Simulation summary

| Compound | Case | Theory | Remark | Result |
|---|---|---|---|---|
| H_i near the h-BN/1L-WSe2 interface | 3.3 Å into the h-BN from interface 2, bonded to 1 N at charge +1, bonded to 2 B at charge -1, Fermi level at the VBM of monolayer WSe2, against H2 molecules | HSE06+D3(BJ) | one site in one model; includes a wider rearrangement of the stack; not converged with the cell's size; not checked against measurements | E_f (q = +1) 0.44 eV; E_f (q = 0) 2.63 eV; E_f (q = -1) 3.27 eV |
| Ta(NH3)Cp adsorbed on N-terminated ε-TaN(10-11) | - | rev-vdW-DF2 | this method missed its lab check | formation energy referenced to solid Ta and gas-phase CH4, NH3 and H2 2.83 eV |
| an O vacancy near the interface of orthorhombic HfO2(100) on amorphous Al2O3 | 1.9 Å into the amorphous Al2O3 from interface 2, at a site bonded to 3 Al, Fermi level at the VBM of orthorhombic HfO2, against O2 molecules | r²SCAN | one site in one model; not converged with the cell's size; not checked against measurements | E_f (q = +1) 4.26 eV; E_f (q = 0) 6.61 eV |
| interstitial O2 in amorphous InGaZnO_x (In:Ga:Zn = 5:1:3) | at a site beside a void where it rests at charge 0 as a triplet O2 molecule, with O bonded to Zn at 2.18 Å, Zn at 2.28 Å, and O bonded to In at 2.60 Å, Fermi level at the conduction band minimum, against O2 gas | r²SCAN | a learned potential made the glass; not checked against measurements, and a related check on crystals missed; without dispersion; one site in one model | E_f (q = -1) 0.18 eV; E_f (q = -2) 0.11 eV |
| self-trapped holes (a peroxide at charge +2) in amorphous In-Ga-Zn oxide (In:Ga:Zn = 1:1:2) | on atoms within a few Å of an O site at the top of the valence band, originally bonded to Zn at 1.95 Å, Zn at 2.02 Å, In at 2.12 Å, In at 2.35 Å, Fermi level at the conduction band minimum, against the perfect film | HSE06 (relaxed in HSE06) | a learned potential made the glass; not checked against measurements, and a related check on crystals missed; one site in one model | E_f (q = +2) 3.41 eV |
| adsorbed SiHCl2 on the Ni-terminated δ-phase Ni2Si(100) slab (lattice parameters b < a < c) with a preadsorbed PF3 coverage of 2.9 nm⁻² | simulation cell of 1.05 nm² in the surface plane | r²SCAN+rVV10//rev-vdW-DF2 | the same calculation in rev-vdW-DF2 missed its lab check on clean surfaces; the layer rearranges into a higher form than its reference, and a lower one may exist | ΔEf (vs. HCl(g), SiH4(g), H2(g)) -3.48 eV; adsorption energy relative to that on the clean surface (positive = destabilized) 0.28 eV |
| interstitial O near the a-HfO2/a-InGaZnO4 interface | 0.8 Å into the amorphous InGaZnO4 from interface 2, bonded to 1 Hf + 1 In + 1 O at charge +1, bonded to 1 Ga + 2 Hf at charge -2, Fermi level at the VBM of amorphous InGaZnO4, against O2 molecules | HSE | one site in one model; not checked against measurements | E_f (q = +1) -1.36 eV; E_f (q = 0) 0.25 eV |
| V_Si near the SiO2/Si0.5Ge0.5(001) interface (Si0.5Ge0.5 strain-relaxed) | Si0.5Ge0.5 side, 4.9 Å from interface 2, Ge_2Si_2 site, EF at Si0.5Ge0.5 VBM, Si chemical potential from Si | r²SCAN | one site in one model; not checked against measurements | E_f (q = 0) 2.72 eV |